According to RPBE, H at the Σ13 (431)[-111] symmetric tilt grain boundary in bcc Mo (one solute atom per 1.01 nm²) (remark: the same calculation in r2SCAN missed its lab check) has a segregation energy from interstitial solution in bulk molybdenum to the energetically most favourable site (negative if bound) of -0.73 eV.